We ran harmonic transition-state theory on rev-vdW-DF2 on the reaction SiH3CH3* → SiH2CH3* + H* on Ni/Si-terminated NiSi(111) precovered with 8.6 CO per nm² (1.16 nm² cell) (remark: this method missed its lab check on clean surfaces' barriers; the surface itself rearranges; the layer rearranges into a higher form than its reference, and a lower one may exist) and found that its log10 of the reverse reaction rate per site in s⁻¹ at unit coverages and 300 °C is 2.7.

When RhO(hfac)(ads) → Rh(hfac)(ads) + O(ads) on Rh(100) (hfac: hexafluoroacetylacetonate) is calculated with harmonic transition-state theory on optB88-vdW//rev-vdW-DF2 (remark: the same calculation in rev-vdW-DF2 missed its lab check on barriers; a bond is so stretched that an adsorbate may be little more than its pieces), the log10 of the reverse reaction rate per site in s⁻¹ at unit coverages and 300 °C is 9.4.

We ran harmonic transition-state theory on RPBE//rev-vdW-DF2 on the surface reaction SiH₃Cl* → SiH₂Cl* + H* on silicon-terminated CoSi₂(111) precovered with 6.3 CH₂CHCH₂/nm² (surface cell area 1.12 nm²) (remark: the surface itself rearranges; the layer rearranges into a higher form than its reference, and a lower one may exist; the barrier may be too high, as the path starts above the reactants' lowest state; the search may have missed a lower arrangement of the layer; a lower path may have been missed; DFT didn't follow the whole path) and found that its log10 of the reverse reaction rate per site in s⁻¹ at unit coverages and 300 °C is -0.2.

When the reaction N2O* → N2* + O* on Mo(110) precovered with 10.7 O per nm² (1.12 nm² cell) is calculated with harmonic transition-state theory on r2SCAN+rVV10//rev-vdW-DF2 (remark: the same calculation in rev-vdW-DF2 missed its lab check on clean surfaces' barriers; the layer has a lower arrangement that the search missed; the layer rearranges into a higher form than its reference, and a lower one may exist), the log10 of the reverse reaction rate per site in s⁻¹ at unit coverages and 300 °C is -16.9 and the log10 γ (reaction probability per gas-phase collision with the surface, no blocking by the layer, 300 °C) is 0.0.

We ran harmonic transition-state theory on rev-vdW-DF2 on the reaction SiH2I2* → SiHI2* + H* on Co/Si-terminated CoSi(100) precovered with 1.9 (Cp) per nm² (1.56 nm² cell) (remark: this method missed its lab check on clean surfaces' barriers) and found that its log10 of the reverse reaction rate per site in s⁻¹ at unit coverages and 300 °C is 9.0 and its log10 γ (reaction probability per gas-phase collision with the surface, no blocking by the layer, 300 °C) is 0.0.

When the dissociation of adsorbed Si(CH₃)₃(N(C(CH₃)(NCH₃))(CH₃)) into adsorbed Me-amd and adsorbed Si(CH₃)₃ on Ni(111) (Me-amd: N,N'-dimethylacetamidinate) is calculated with harmonic transition-state theory on RPBE//rev-vdW-DF2, the log10 of the reverse reaction rate per site in s⁻¹ at unit coverages and 300 °C is -7.3 and the log10 of the reaction probability per incident gas molecule at 300 °C is -27.3.

We ran harmonic transition-state theory on RPBE//rev-vdW-DF2 on the reaction NO* → N* + O* on Al/Cu-terminated θ-CuAl2(101) (remark: the surface itself rearranges) and found that its log10 of the reverse reaction rate per site in s⁻¹ at unit coverages and 300 °C is -12.2.

When the surface reaction Si₃H₈(a) → SiH₃SiHSiH₃(a) + H(a) on the Si termination of HfSi(210) (unit cell axes b < c < a) is calculated with harmonic transition-state theory on r2SCAN+rVV10//rev-vdW-DF2 (remark: the same calculation in rev-vdW-DF2 missed its lab check on barriers; the barrier may be too low, as DFT didn't follow the whole path), the log10 of the reverse reaction rate per site in s⁻¹ at unit coverages and 300 °C is 6.3 and the log10 of the reaction probability per incident gas molecule at 300 °C is 0.0.

We ran harmonic transition-state theory on optB88-vdW//rev-vdW-DF2 on the reaction HCOOH* → CHOH* + O* on Ru(0001) precovered with 0.6 p-cymene per nm² (1.59 nm² cell, cymene: p-cymene) (remark: the same calculation in rev-vdW-DF2 missed its lab check on clean surfaces' barriers; an adsorbed state may be short-lived) and found that its log10 of the reverse reaction rate per site in s⁻¹ at unit coverages and 300 °C is 3.5.

When the reaction Ir(EtCp)(chd)* + O* → Ir(chd)* + cyclo[C(CH2CH3)(O)CHCHCHCH]* on Ir(211) (chd: 1,3-cyclohexadiene) is calculated with harmonic transition-state theory on optB88-vdW//rev-vdW-DF2 (remark: the same calculation in rev-vdW-DF2 missed its lab check on barriers; a much lower path may exist; only an estimate, as no saddle converged), the log10 of the reverse reaction rate per site in s⁻¹ at unit coverages and 300 °C is -23.7.

We ran harmonic transition-state theory on rev-vdW-DF2 on the reaction SiBr* + H* → HBr* + Si* on Si/Ti-terminated C54-TiSi2(131) (axes a < b < c) (remark: this method missed its lab check on barriers; the saddle is mainly another motion than the bond's breaking) and found that its log10 of the reverse reaction rate per site in s⁻¹ at unit coverages and 300 °C is 12.5.

When H₂(ads) → 2 H(ads) on Al-terminated Al₃Ti(110), Cl precoverage 11.4 nm⁻² (surface cell area 1.4 nm²) is calculated with harmonic transition-state theory on RPBE//rev-vdW-DF2 (remark: the surface itself rearranges; the layer rearranges into a lower form than its reference; an adsorbed state may be short-lived; the layer has a lower arrangement that the search missed; the barrier may be far too high, as the path may not begin at the reactant's lowest pose; may include a further rebuilding of the surface; a lower path may have been missed; DFT didn't follow the whole path), the log10 of the reverse reaction rate per site in s⁻¹ at unit coverages and 300 °C is 3.5.

We ran harmonic transition-state theory on optB88-vdW//rev-vdW-DF2 on the reaction CH3* → CH2* + H* on Si-terminated NbSi2(10-12) precovered with 7.8 CH3 per nm² (surface cell area 1.53 nm²) (remark: the same calculation in rev-vdW-DF2 missed its lab check on clean surfaces' barriers; the surface itself rearranges; an adsorbed state may be short-lived; the layer rearranges into a higher form than its reference, and a lower one may exist; may include a further rebuilding of the surface) and found that its log10 of the reverse reaction rate per site in s⁻¹ at unit coverages and 300 °C is 6.5.

We ran harmonic transition-state theory on optB88-vdW//rev-vdW-DF2 on the reaction I2* → 2 I* on Ru/Si-terminated CsCl-type RuSi(110) (remark: the same calculation in rev-vdW-DF2 missed its lab check on barriers; no saddle, as the path falls straight to the products; a reactant or product has no intact minimum) and found that its log10 of the reverse reaction rate per site in s⁻¹ at unit coverages and 300 °C is -4.5.

We ran harmonic transition-state theory on rev-vdW-DF2 on the elementary step SiH₃Cl(ads) → SiH₃(ads) + Cl(ads) on CO-precovered (5.7 nm⁻²) δ-Ni₂Si(100) with Ni termination, indexed in the b < a < c setting (surface cell area 1.05 nm²) (remark: this method missed its lab check on clean surfaces' barriers; the layer rearranges into a higher form than its reference, and a lower one may exist; the barrier may be too high, as the path starts above the reactants' lowest state; no saddle was found on the path) and found that its log10 of the reverse reaction rate per site in s⁻¹ at unit coverages and 300 °C is 5.9.

When the dissociation of adsorbed SiH₂I₂ into adsorbed SiHI₂ and adsorbed H on the Si-terminated (011) surface of IrSi (b < a < c setting) precovered with 8.9 Cl per nm² (surface cell area 1.57 nm²) is calculated with harmonic transition-state theory on rev-vdW-DF2 (remark: this method missed its lab check on clean surfaces' barriers; only an estimate, as no saddle converged), the log10 of the reverse reaction rate per site in s⁻¹ at unit coverages and 300 °C is -5.2 and the log10 γ (reaction probability per gas-phase collision with the surface, no blocking by the layer, 300 °C) is -9.3.